formula, case, method, closest N(ads)–Ru(surf) contact [Å], closest O(ads)–Ru(surf) contact [Å], length of the N–N bond in the adsorbed state [Å], intra-adsorbate N–O bond length [Å]
N₂O adsorbed on the Ru(0001) surface with 2.5 preadsorbed acetylacetonate ligands per nm², "1.59 nm² cell, acac: acetylacetonate", rev-vdW-DF2, 2.00, 2.11, 1.35, 1.41